First-principles data

| Crystal | Space group | System | Method | Remark | Result |
|---|---|---|---|---|---|
| elementary step MoO2(acac)2(ads) → MoO(acac)2(ads) + O(ads) on Si-precovered Mo(110) (11.4 Si per nm²) | - | 1.75 nm² cell, acac: acetylacetonate | optB88-vdW//rev-vdW-DF2 | the same calculation in rev-vdW-DF2 missed its lab check on clean surfaces' barriers; the surface itself rearranges; only an estimate, as no saddle converged; it binds differently on the clean surface | ETS(covered) − ETS(clean), both relative to the gas phase 3.69 eV |
| OH⁻-mediated Si–Si scission of SiF3-Si(GeH3)3 (a cluster representing SiGe) in aqueous medium | - | associative attack at 1 molar etchant, with 3 more water molecules included explicitly | ωB97M-V/C-PCM//B3LYP-D4 | this method missed its lab check | Gibbs energy of activation at 25 °C taken as the largest increase from the reactants or any preceding minimum 49.7 kJ mol⁻¹; log10 of the Eyring rate constant per bond (s⁻¹) at 25 °C and 1 M etchant 4.1 |
| rutile SnO2 | P42/mnm | Al on Sn's site next to F on O's site, charge +1, spin 1/2, about Cs symmetry, nucleus: Sn with 6 O at 2.03 to 2.24 Å, 2.24 Å from the atom with the most spin | HSE06 | the isotropic part lacks core polarization | principal ¹¹⁹Sn hyperfine coupling constant of smallest magnitude 81.4 MHz; intermediate-magnitude principal value of the ¹¹⁹Sn hyperfine tensor 85.8 MHz; largest-magnitude ¹¹⁹Sn A-tensor principal component 101 MHz |
| amorphous In-Ga-Zn oxide (In:Ga:Zn = 3:2:1) | - | O atom (bonded to 3 In and 1 Ga; 2.77 Å from the defect) at an O vacancy holding two H (charge 0; as two H on metals; the missing O was bonded to 3 In and 1 Ga; nearest metals In at 2.1 Å, Ga at 2.2 Å, In at 2.4 Å, In at 2.4 Å and Ga at 3.7 Å) | LAK on r2SCAN geometries | such values missed their lab check; a learned potential made the glass | ¹⁷O NMR quadrupolar coupling parameter C_Q -1.91 MHz |
| one S atom on free-standing monolayer h-BN with a single B vacancy | - | - | r2SCAN+rVV10 | r2SCAN+rVV10 missed the one such barrier measured; only between two bound sites, not for getting free; leaving the opening costs more | activation barrier for migration from the landing site through the 2D layer 2.68 eV |
| reaction 31 NiCp(NO)(g) + 31 SiHCl3(g) + 105 H2(g) → Ni31Si12(s) + 31 CpH(g) + 19 SiCl2(g) + 55 HCl(g) + 31 NH3(g) + 31 H2O(g) | - | - | rev-vdW-DF2 | this method missed its lab check, putting depositions too far uphill | electronic energy of reaction -50.86 eV; reaction free energy at 200 °C with each gas at 1 bar -47.55 eV; reaction free energy at 300 °C with each gas at 1 bar -49.89 eV; reaction free energy at 400 °C with each gas at 1 bar -51.92 eV |
| molybdenite (moly disulfide) | P63/mmc | N substitutional on S paired with a W substitutional on Mo, 2H polytype, at the measured lattice, charge -1, atom: Mo with 1 N at 2.03 Å and 5 S at 2.41 to 2.42 Å, 2.0 Å from the defect | PBEsol ΔSCF on r2SCAN geometries | such values missed their lab check, which had only other elements | ΔEB(Mo 3d) relative to the perfect crystal -0.38 eV |
| clean (110) face of GaAs | - | reaction PH3(g) → PH2* + H* (dissociative adsorption; PH2 goes to the Ga atom and H to the P atom) at two bonded surface atoms (bare Ga and bare P), surface cell area 1.35 nm² | transition-state theory on RPBE//r2SCAN+rVV10 | r2SCAN+rVV10 missed its lab check on barriers | log10 r (r in s⁻¹ per free site), from the gas phase at 1 Torr and 400 °C -4.7; log10 r (r in s⁻¹ per free site), from the gas phase at 1 Torr and 550 °C -3.3; log10 r (r in s⁻¹ per free site), from the gas phase at 1 Torr and 700 °C -2.4 |
| hydroxylated monoclinic HfO2(-111), with 2.3 terminal OH and 2.3 bridging OH per nm², then modified (added HCl: 0.8 per nm²) | - | recoil ejection of Cl from the surface, kick along the outward normal to the Cl atom, which has 1 Cl-Hf bond to the surface and is outermost, 1.31 nm² cell at 0 K, one trajectory after a recoil of 6.114 eV | r2SCAN molecular dynamics | - | backward pull on the Cl atom 10.3 fs into the trajectory 1.70 eV/Å; backward pull on the Cl atom 19.3 fs into the trajectory 1.51 eV/Å; backward pull on the Cl atom 29.8 fs into the trajectory 1.19 eV/Å; backward pull on the Cl atom 40.3 fs into the trajectory 0.93 eV/Å; backward pull on the Cl atom 52.3 fs into the trajectory 0.72 eV/Å |
| A-lanthanum sesquioxide | - | Al substitutional on La paired with a Ge substitutional on La, most stable geometry for each charge state | DD-r2SCAN | not checked against measurements | lowest eigenvalue of the elastic dipole tensor in charge state -1, with the Fermi level at the VBM (positive for lattice expansion) -21.0 eV; second-largest principal value of the elastic dipole tensor Pij at q = -1 with the Fermi level at the valence band edge (positive sign for expansion) -15.2 eV; largest eigenvalue of the defect force-dipole tensor at charge -1, with the Fermi level at the valence band edge (positive when the defect expands the lattice) -0.1 eV |
| layered hexagonal (held flat) AlN with Mg on 8.33% of the cation sites and Hf on 8.33% of the cation sites | - | clamped to the wurtzite phase's (0001) plane at -3% biaxial strain, one quasi-random Al40Mg4Hf4N48 cell | r2SCAN+rVV10 | not checked against measurements | energy above the wurtzite film 562.2 meV per formula unit |
| reaction TiF4* → TiF3* + F* on Al-terminated γ-TiAl(110) precovered with 6.6 C2H5 per nm² | - | 1.37 nm² surface supercell | harmonic transition-state theory on r2SCAN+rVV10//rev-vdW-DF2 | the same calculation in rev-vdW-DF2 missed its lab check on clean surfaces' barriers; the surface itself rearranges; the layer rearranges into a higher form than its reference, and a lower one may exist; may include a further rebuilding of the surface; any barrier to entering the layer is left out; the slab's lower magnetic state isn't used; may be too fast, as any rise to the separated fragments isn't counted | log10 of the reactive sticking probability at 300 °C, assuming no blocking by the layer -1.6 |
| wurtzite aluminium nitride | - | Ga substitutional on Al paired with an interstitial H atom, charge 0, spin 1/2, about Cs symmetry, nucleus: Ga with 4 N at 1.94 to 1.95 Å, part of the defect, 2.46 Å from the atom with the most spin | DD-PBE0 on HSE06 geometries | this charge is never the stable one | spin density integrated over the atom's Voronoi cell 0.000 electrons |
| amorphous In-Ga-Zn-O (In:Ga:Zn = 1:4:1) | - | O atom (bonded to 1 In and 2 Ga; 2.67 Å from the defect) at an O vacancy holding one H (charge -1; as H on metal; the missing O was bonded to 3 Ga; nearest metals Ga at 1.6 Å, Ga at 1.7 Å, Ga at 2.1 Å, Ga at 3.4 Å and Ga at 3.5 Å) | r²SCAN | not checked against measurements; a learned potential made the glass; metals trap two of the electrons, and in HSE06 such forms are almost never as stable as charge +1; without the cell's charged background, about 0.2 eV higher per unit of positive charge; with the core hole its sign may differ | initial-state ΔBE(O 1s) vs. the O mean in the defect-free film -0.08 eV; O 1s binding energy shift in the initial-state approximation, relative to the same atom without the defect 0.01 eV |
| diamond cubic elemental silicon | Fd-3m | S at a substitutional site paired with an interstitial O atom, most stable geometry for each charge state | HSE06 | a charge isn't stable at this strain | change in defect formation energy at -2% biaxial strain in the (001) plane, most favorable orientation, charge state +1, Fermi level at the VBM 242 meV |
| ZrN(100) surface carrying 2.4 adsorbed sulfur atoms per nm², with no adsorbates beforehand | - | surface unit cell of 0.84 nm² | r2SCAN+rVV10 | - | mean QTAIM (Bader) atomic charge of added S bonded to 2 Zr -1.10 e; average S-Zr distance for added S with 2 bonded Zr neighbors 2.546 Å |
| monoclinic zirconium(IV) oxide | - | Al substitutional on Zr paired with a Sc substitutional on Zr, charge -1, spin 1/2, about C1 symmetry, nucleus: O with 1 Al at 2.05 Å, 1 Zr at 2.31 Å and 1 Sc at 2.37 Å, with the most spin | HSE06 | this charge is never the stable one | spin-up minus spin-down p occupation in the atom's PAW sphere 0.709 electrons |
| a 5-atom Re cluster on Ag(111) | - | lowest heaped or upright form | r2SCAN+rVV10 | - | minimum Re-Re interatomic distance in the cluster 2.35 Å; nearest-neighbour distance to surface Ag 2.74 Å; cluster charge by Bader (QTAIM) partitioning 0.56 e; total Hirshfeld spin moment of the cluster 3.7 Bohr magnetons; adhesion energy of the cluster to the support, without cluster relaxation energy (positive = attractive) 7.98 eV |
| corundum (aluminum(III) oxide) | - | Rh substitutional on Al, charge -3, spin 1/2, about C1 symmetry, nucleus: Al with 6 O at 1.77 to 2.04 Å, 3.02 Å from the atom with the most spin | PBEsol on HSE06 geometries | this charge is never the stable one; the isotropic part lacks core polarization | isotropic ²⁷Al HFCC 7.99 MHz; ²⁷Al anisotropic hyperfine constant b (A∥ = a + 2b) 0.81 MHz |
| InGaZnO4 in a low-density amorphous state at 5.24 g/cm³ | - | Zn atom (with a share of the trapped electrons; neighbours O at 2.01, 2.02 and 2.03 Å; nearest metal Zn at 2.56 Å; 1.86 Å from the defect) at an O vacancy with one H 3.7 Å away (charge -1; as H on metal; the missing O was bonded to 1 In and 2 Zn; the metals nearest to the vacant site are In at 1.7 Å, Zn at 1.8 Å, Zn at 1.9 Å, Zn at 2.5 Å and Zn at 3.2 Å) | r2SCAN ΔSCF | not checked against measurements; a learned potential made the glass; metals trap two of the electrons, and in HSE06 such forms are almost never as stable as charge +1; without the cell's charged background, about 0.2 eV higher per unit of positive charge | Zn 2p chemical shift in binding energy, referenced to the average of all Zn sites in the defect-free film 0.14 eV |
| a-InZnO (In:Zn = 1:5) | - | Zn atom (bonded to 4 O; 2.79 Å from the defect) at interstitial H (charge -1; as H on metal; nearest metals In at 1.8 Å, Zn at 1.8 Å, Zn at 2.8 Å, Zn at 2.9 Å and Zn at 3.0 Å) | r²SCAN | not checked against measurements; a learned potential made the glass; usually not the lowest form at this charge; without the cell's charged background, about 0.2 eV higher per unit of positive charge; with the core hole its sign may differ | initial-state ΔBE(Zn 1s) vs. the Zn mean in the defect-free film -0.17 eV; Zn 1s binding energy shift in the initial-state approximation, relative to the same atom without the defect -0.01 eV |
| α-cristobalite SiO2(101) surface with 4.9 single silanol groups per nm² | - | band of the Hf-O stretch of OH bonded to Hf and O (mixed with the skeletal bend at O bonded to Hf and O; one mode per cell) at the reacting site after the step O-HfCl3* + H2O2 → O-HfCl2(OOH)* + HCl (earlier: HfCl4 binds at O-H and loses Cl as HCl), 1.6 nm² supercell | rev-vdW-DF2 | not checked against measurements; the product may have lower forms; less sure, as it couples to atoms that were held | IR intensity per cell with the field normal to the surface 1.7 km/mol |
| amorphous In-Ga-Zn-O (In:Ga:Zn = 10:1:1) | - | In atom (with a share of the trapped electrons; neighbours O at 2.14, 2.15, 2.17 and 2.30 Å; nearest metal In at 3.00 Å; 1.72 Å from the defect) at an O vacancy (charge 0; the missing O was bonded to 4 In; nearest metals In at 1.7 Å, In at 2.0 Å, In at 2.5 Å, In at 2.9 Å and Zn at 3.7 Å) | HSE06 on r2SCAN geometries | such values missed their lab check, which had only other elements; a learned potential made the glass | QCC C_Q for In-115 132 MHz; EFG tensor asymmetry 0.70 |
| CO2 adsorbed on Rh(211) with a precoverage of 5.6 CO nm⁻² | - | 1.07 nm² surface supercell | r2SCAN+rVV10//rev-vdW-DF2 | the same calculation in rev-vdW-DF2 missed its lab check on clean surfaces; the slab's lower magnetic state isn't used | adsorption energy E_ads (negative = bound) -0.42 eV |
| the reaction Al(N(CH3)2)3* → Al(N(CH3)2)2* + N(CH3)2* on Al/Cu-terminated θ-CuAl2(101) | - | - | r2SCAN+rVV10//rev-vdW-DF2 | this method puts whole depositions too far uphill | ΔEr (each adsorbed species calculated separately) -0.18 eV |
| amorphous In-Ga-Zn-O (In:Ga:Zn = 2:1:3) | - | O atom (bonded to 1 In, 1 Ga and 1 Zn at 1.89 to 2.10 Å), defect-free quenched configuration #5 | r²SCAN | such values missed their lab check; a learned potential made the glass | ¹⁷O NMR quadrupolar coupling parameter C_Q 5.21 MHz; EFG tensor asymmetry 0.50 |
| MgO (magnesium monoxide) | Fm-3m | B substitutional on Mg paired with a Li substitutional on Mg, charge -1, spin 1/2, about Cs symmetry, nucleus: O with 1 B at 1.51 Å, 4 Mg at 2.07 to 2.33 Å and 1 Li at 2.13 Å, 1.51 Å from the atom with the most spin, mean of 2 alike | PBEsol on HSE06 geometries | - | isotropic ¹⁷O HFCC -68.2 MHz; electron–nuclear dipolar coupling constant T for ¹⁷O (A∥ = A_iso + 2T) -5.49 MHz; e²qQ/h for ¹⁷O -4.49 MHz; spin density integrated over the atom's Voronoi cell 0.042 electrons |
| gas-phase ligand-exchange reaction Ta(N(CH3)2)5 + SiH2Cl2 → TaH(N(CH3)2)4 + SiHCl2N(CH3)2 | - | - | ωB97X-D3(BJ) | - | reaction entropy ΔSr (298 K, 1 bar) 39.5 J/(mol K); zero-point energy difference (products minus reactants) -1.1 kJ mol⁻¹ |
| wurtzite (B4) ZnO with a bare (10-10) surface | - | F atom (bonded to Mo; F-Mo 1.83 Å; one of 2 alike) of intact adsorbed MoF6, 0.75 nm⁻² coverage | PBEsol ΔSCF on r2SCAN+rVV10 geometries | not checked against measurements; at best metastable, as a reacted form is lower; a bond of the surface opens; less sure, as electrons probably drifted into a level that the hole pulls down | F 1s XPS chemical shift referenced to the F atom bonded to Mo in the free MoF6 molecule -3.03 eV |
| (2×2)-O_fcc/Ir(111) at θ_O = 0.25 | - | Si atom (bonded to 3 H, and to Ir of the surface) of intact adsorbed SiH3, 0.98 nm⁻² coverage | RPBE ΔSCF on r2SCAN+rVV10 geometries | its lab check passed, but had no case like this; at best metastable, as a reacted form is lower | binding energy of the Si 2p3/2 photoemission line (zero at the Fermi level, calibrated using one measured line) 98.77 eV |
| amorphous Ga2O3 | - | 12 O atoms (those within 4 Å of the defect) at an O vacancy (charge 0; the missing O was bonded to 3 Ga; nearest metals Ga at 1.4 Å, Ga at 1.5 Å, Ga at 2.8 Å, Ga at 3.2 Å and Ga at 3.3 Å) | r²SCAN | not checked against measurements; a learned potential made the glass | mean initial-state chemical shift in O 1s binding energy with respect to the same sites in the defect-free host 0.12 eV |
| Ta (elemental tantalum) | Im-3m | randomly distributed substitutional Sn on Ta sites, 12.0 defects per 100 lattice sites | r2SCAN on PBEsol geometries | - | electronic density of states at the Fermi energy, N(EF) 0.90 states/(eV atom) |